DFT results

Calculations on the reaction acetone → C3H5O* + H* (by C-H scission) on bare Mo(110) (1.12 nm² cell) with optB88-vdW//r2SCAN+rVV10 (remark: not checked against measurements) yield a reaction energy from the separated reactants to the adsorbed products, with the surface annealed of -2.40 eV.